First-principles data

formula	symmetry	case	method	remark	result
InCuPd2 (100)	I4/mmm, #139	10.1 Å thick	optB88-vdW	doubtful	electronic density of states near the Fermi level (within about 0.2 eV) 0.375 states/eV per atom
IrLaMgSi2 (100)	I-4m2, #119	6.2 Å thick	N12	-	electronic density of states near the Fermi level (within about 0.2 eV) 0.700 states/eV per atom
NiHfGe (10-10)	P63mc, #186	10.6 Å thick	PBEsol	-	electronic density of states near the Fermi level (within about 0.2 eV) 0.637 states/eV per atom
ScGeTe	P4/nmm	(100) surface, 13.4 Å film	HSE06	-	electronic density of states near the Fermi level (within about 0.2 eV) 0.446 states/eV per atom
CeO	Fm-3m	(001) surface, 7.4 Å film	r2SCAN+D3(BJ)	-	electronic density of states near the Fermi level (within about 0.2 eV) 1.996 states/eV per atom
Pt2Ta (001)	Cmcm, #63	9.5 Å thick	r²SCAN	-	electronic density of states near the Fermi level (within about 0.2 eV) 0.524 states/eV per atom
CuW4Ta5 (110)	P4/mmm, #123	9.1 Å thick	HSE06	-	electronic density of states near the Fermi level (within about 0.2 eV) 0.623 states/eV per atom
RhMnCaP2	I-4m2, #119	-	LDA	-	electronic density of states near the Fermi level (within about 0.2 eV) 0.430 states/eV per atom
Sc8C2O (110)	C2/m, #12	5.6 Å thick	HSEsol	-	electronic density of states near the Fermi level (within about 0.2 eV) 0.699 states/eV per atom
CoSeS	P3m1	-	LDA	-	electronic density of states near the Fermi level (within about 0.2 eV) 0.665 states/eV per atom; mean Fermi speed 4.136 10⁵ m/s
Nb2IrCo3	P63/mmc	(10-10) surface, 8.2 Å film	LDA	-	electronic density of states near the Fermi level (within about 0.2 eV) 1.297 states/eV per atom
Zr4CrZn3	P4/mmm	(110) surface, 11.6 Å film	HISS	-	electronic density of states near the Fermi level (within about 0.2 eV) 0.284 states/eV per atom; spin polarization ratio near the Fermi energy -36.66 %; largest local magnetic moment (spin contribution) 3.735 μ_B
WIr5Al4	P4/mmm	(110) surface, 4.1 Å film	r²SCAN	-	electronic density of states near the Fermi level (within about 0.2 eV) 0.763 states/eV per atom
Rh3Ti2	-	(001)-oriented slab, thickness ~8 Å, Ni replacing the outermost Rh atoms	HSE06	-	electronic density of states near the Fermi level (within about 0.2 eV) 0.820 states/eV per atom
Mn4GeS8	F-43m	(001) surface, 9.3 Å film	PBEsol	-	electronic density of states near the Fermi level (within about 0.2 eV) 0.509 states/eV per atom; spin polarization ratio near the Fermi energy 50.95 %; largest local magnetic moment (spin contribution) 1.381 μ_B
AlFe5Mn2 (100)	I4/mmm, #139	9.7 Å thick	HISS	-	electronic density of states near the Fermi level (within about 0.2 eV) 0.156 states/eV per atom; spin polarization ratio near the Fermi energy 60.85 %; largest local magnetic moment (spin contribution) 3.864 μ_B
matlockite-type cerium oxychloride (100)	-	4.0 Å thick	PBEsol+SOC	-	electronic density of states near the Fermi level (within about 0.2 eV) 2.401 states/eV per atom; largest local magnetic moment (spin contribution) 0.887 μ_B; maximum on-site orbital magnetic moment (absolute value) 0.996 μ_B
Cu3SbTe4 (100)	I-42m, #121	15.1 Å thick	LDA	-	electronic density of states near the Fermi level (within about 0.2 eV) 0.552 states/eV per atom
Y3C2	P-3m1	(11-20) surface, 5.4 Å film	SG4	-	electronic density of states near the Fermi level (within about 0.2 eV) 0.769 states/eV per atom
AgS2	Pa-3	(001) surface, 9.2 Å film	r²SCAN	-	electronic density of states near the Fermi level (within about 0.2 eV) 0.570 states/eV per atom
Sr4Sb2N	I4/mmm	(100) surface, 12.6 Å film	HISS	-	electronic density of states near the Fermi level (within about 0.2 eV) 0.593 states/eV per atom
rock-salt ThN	Fm-3m	(001) surface, 7.7 Å film	r²SCAN	-	electronic density of states near the Fermi level (within about 0.2 eV) 0.343 states/eV per atom
Sn3PtRu2Mg3 (10-10)	P-62m, #189	12.9 Å thick	HSE06	doubtful	electronic density of states near the Fermi level (within about 0.2 eV) 0.372 states/eV per atom
Zn3CuSc3Si2 (10-10)	P-62m, #189	22.1 Å thick	r2SCAN+D3(BJ)	-	electronic density of states near the Fermi level (within about 0.2 eV) 0.349 states/eV per atom